Simulation summary

r2SCAN meta-GGA predicts that the (100) facet of CaIrO4 (P21, no. 4) (outermost layer O, subsurface O and CaIr) has a local magnetic moment of the topmost O atoms of 0.01 μB and a local magnetic moment of the topmost Ir atoms of 0.11 μB. r2SCAN meta-GGA predicts that the (101) surface of EuRh2P2 (I4/mmm) (ending in P over Rh) has a local magnetic moment of the topmost Eu atoms of 6.74 μB. r2SCAN+U gives the (11-22) facet of Ba2CrNbO6 (P63/mmc, no. 194) (outermost layer O (out of BaO3), subsurface a half layer of BaO, O, Nb, BaO2 (out of BaO3), Cr, BaO3, Cr, BaO3, Nb, O, BaO, O, Nb, BaO3 and Cr) a local magnetic moment of the topmost Cr atoms of 2.25 μB. r2SCAN meta-GGA predicts that the (110) facet of NOTi2 (P4/mmm, no. 123) (outermost layer NOTi2, subsurface NOTi2) has a local magnetic moment of the topmost Ti atoms of 0.14 μB. r2SCAN+U predicts that the (001) facet of inverse trirutile Cr2O6W (outermost layer CrO2, subsurface WO2) has a local magnetic moment of the topmost Cr atoms of 2.24 μB. r2SCAN meta-GGA predicts that the (001) facet of CeIn4Pd (Cmcm, no. 63) (outermost layer a half layer of CePdIn, subsurface In) has a local magnetic moment of the topmost Ce atoms of 1.09 μB. r2SCAN meta-GGA gives the (101) surface of Mn3Co4Si (I4/mmm) (ending in half a plane of Mn over Co, Mn, Co and Si) a local magnetic moment of the topmost Mn atoms of 3.88 μB. r2SCAN meta-GGA gives the (001) facet of GeTiY (P4/nmm, no. 129) (outermost layer Y, subsurface Ge) a local magnetic moment of the topmost Ti atoms of 0.71 μB. r2SCAN+U+rVV10 predicts that the (010) surface of C4H20MnN4O18V6 (P-1) (ending in O over H and OH2) has a local magnetic moment of the topmost Mn atoms of 4.13 μB. r2SCAN meta-GGA predicts that the (221) surface of PuOsB4 (Cmmm) (ending in 2 B over B) has a local magnetic moment of the topmost Pu atoms of 4.41 μB. r2SCAN meta-GGA predicts that the (001) facet of Gd2O7Si2 (P21/c, no. 14) (outermost layer O, subsurface O and GdO2) has a local magnetic moment of the topmost Gd atoms of 6.84 μB. r2SCAN+U predicts that the (010) surface of MnFeO(BO3) (Pnma) (ending in MnFeO(BO3) over MnFeO(BO3)) has a local magnetic moment of the topmost Mn atoms of 3.99 μB, a local magnetic moment of the topmost Fe atoms of 3.36 μB and a local magnetic moment of the topmost O atoms of 0.08 μB. r2SCAN meta-GGA gives the (011) facet of Pd2V (Immm, no. 71) (outermost layer Pd, subsurface V) a local magnetic moment of the topmost V atoms of 1.86 μB. r2SCAN meta-GGA predicts that the (110) facet of Fe5Ir (Cmmm, no. 65) (outermost layer a half layer of Fe, subsurface Fe, Fe and Ir) has a local magnetic moment of the topmost Fe atoms of 3.07 μB and a local magnetic moment of the topmost Ir atoms of 0.75 μB. r2SCAN meta-GGA gives the (10-10) surface of NiCN2 (P63/mmc) (ending in CN2 over 2 Ni) a local magnetic moment of the topmost Ni atoms of 1.44 μB. r2SCAN+U gives the (001) facet of natrochalcite-type Co2H3Mo2NaO10 (outermost layer O, subsurface a half layer of Na and Mo) a local magnetic moment of the topmost Co atoms of 2.60 μB.